Simulation summary

When a short-circuited NiSi$_{2}$(001)/AlN(0001)/NiSi$_{2}$(001) capacitor with a wurtzite film and Ni-terminated electrodes (8 cation planes thick, fluorite-type NiSi2 strained to fit the film, abrupt single-domain model, polarized from bottom to top, with one N vacancy in the outermost layer at the bottom interface, one per 75 Å², neutral cell, planes counted from the interface that the polarization points away from) is calculated with r²SCAN+rVV10 (remark: not checked against measurements; an electrode reconstructed), the defect-induced band shift relative to the Fermi level in cation plane 1 is -0.21 eV, the defect-induced band shift relative to the Fermi level in cation plane 2 is -0.12 eV, the defect-induced band shift relative to the Fermi level in cation plane 3 is -0.09 eV, the defect-induced band shift relative to the Fermi level in cation plane 4 is -0.08 eV, the defect-induced band shift relative to the Fermi level in cation plane 5 is -0.06 eV and the defect-induced band shift relative to the Fermi level in cation plane 6 is -0.04 eV. When a short-circuited Ru(0001)/Hf$_{0.5}$Zr$_{0.5}$O$_{2}$(111)/Ru(0001) capacitor with a polar Pca2_1 film (6 cation planes thick, ordered alloy, hcp Ru strained to fit the film, abrupt single-domain model, polarization counted from cubic fluorite, polarized from bottom to top, with one O vacancy just under cation plane 6 from the bottom (by its place in the cubic fluorite), on a site that is fourfold in the bulk, one per 45 Å², neutral cell, planes counted from the interface that the polarization points away from) is calculated with r²SCAN+rVV10 (remark: not checked against measurements; the vacancy moved to another sort of site, and these values are for that one), the defect-induced band shift relative to the Fermi level in cation plane 1 is 0.01 eV, the defect-induced band shift relative to the Fermi level in cation plane 2 is 0.04 eV, the defect-induced band shift relative to the Fermi level in cation plane 3 is 0.06 eV, the defect-induced band shift relative to the Fermi level in cation plane 4 is 0.08 eV, the defect-induced band shift relative to the Fermi level in cation plane 5 is 0.03 eV and the defect-induced band shift relative to the Fermi level in cation plane 6 is 0.12 eV. We ran r²SCAN+rVV10 on a short-circuited RuO$_{2}$(101)/AlN(0001)/RuO$_{2}$(101) capacitor with a wurtzite film and O-terminated electrodes (8 cation planes thick, rutile RuO2 strained to fit the film, single domain, polarized from bottom to top, with one N moved from the film's outermost layer into the electrode at the top interface, one per 50 Å², neutral cell, planes counted from the interface that the polarization points away from) (remark: not checked against measurements; an electrode reconstructed) and found that its defect-induced band shift relative to the Fermi level in cation plane 1 is -0.04 eV, its defect-induced band shift relative to the Fermi level in cation plane 2 is -0.09 eV, its defect-induced band shift relative to the Fermi level in cation plane 3 is -0.15 eV, its defect-induced band shift relative to the Fermi level in cation plane 4 is -0.21 eV, its defect-induced band shift relative to the Fermi level in cation plane 5 is -0.26 eV and its defect-induced band shift relative to the Fermi level in cation plane 6 is -0.33 eV. We ran r²SCAN+rVV10 on a short-circuited Ru(0001)/ZrO$_{2}$(111)/Ru(0001) capacitor with a polar Pca2_1 film (6 cation planes thick, hcp Ru strained to fit the film, abrupt single-domain model, polarization counted from cubic fluorite, polarized from bottom to top, with one O vacancy just above cation plane 4 from the bottom (by its place in the cubic fluorite), on a site that is threefold in the bulk, one per 46 Å², neutral cell, planes counted from the interface that the polarization points away from) (remark: not checked against measurements) and found that its defect-induced band shift relative to the Fermi level in cation plane 1 is -0.09 eV, its defect-induced band shift relative to the Fermi level in cation plane 2 is -0.24 eV, its defect-induced band shift relative to the Fermi level in cation plane 3 is -0.43 eV, its defect-induced band shift relative to the Fermi level in cation plane 4 is -0.47 eV, its defect-induced band shift relative to the Fermi level in cation plane 5 is -0.35 eV and its defect-induced band shift relative to the Fermi level in cation plane 6 is -0.06 eV.